rVV10 gives triclinic Mo$_{2}$SSe$_{3}$ [No. 2] a lowest optical phonon at the zone centre (negative if imaginary) of 108.2 cm⁻¹.

DFT-PBEsol predicts that rhombohedral CdPb$_{3}$S$_{3}$Se [No. 160] has a lowest optical phonon at the zone centre (negative if imaginary) of 41.04 cm⁻¹.

hybrid DFT (HSE06) gives hexagonal AgAl$_{2}$B$_{6}$ [No. 191] a theoretical band gap of 0.00 eV.

MGGAC predicts that FrAgF5 [C2/m] (+1% biaxial strain in the (010) plane) has a theoretical band gap of 0.00 eV.

DFT (r2SCAN) gives tetragonal ScAlN$_{2}$ [No. 141] (-0.75% isotropic strain within the (001) plane) an energy relative to the unstrained cell of 1.602 meV/atom and a mean in-plane stress, positive in tension of -3.181 GPa.

DFT-PBEsol gives orthorhombic ScCu$_{2}$Si$_{2}$ [No. 69] a volume of 14.3 Å³ per atom.

DFT-PBEsol gives cubic Be$_{3}$HgTe$_{4}$ [No. 215] a volume of 24.9 Å³ per atom.

DFT (r2SCAN) predicts that HfTaO4 [I41md] (on the lattice of HfVO4) (remark: without LO-TO splitting) has a highest zone-center phonon of 794 cm⁻¹.

DFT-PBEsol gives Zn2Cd3SSe4 [Imm2] a transverse speed of sound in a polycrystal of 1.931 km/s and an elastic Debye temperature of 220.9 K.

HISS predicts that orthorhombic Cu$_{2}$CdTiS$_{2}$Se$_{2}$ [No. 42] has a theoretical band gap of 1.94 eV.

r²SCAN+D3(BJ) predicts that InTaO4 [C2/m] has a lowest optical phonon at the zone centre (negative if imaginary) of 29.14 cm⁻¹, a mean electronic relative permittivity of 3.762 and a long-wavelength refractive index (mean over directions) of 1.940.

DFT-PBEsol gives ZrCuSn [P63mc] (+1.5% biaxial strain in the (0001) plane, other dimensions held) (remark: without LO-TO splitting) a highest zone-center phonon of 201 cm⁻¹.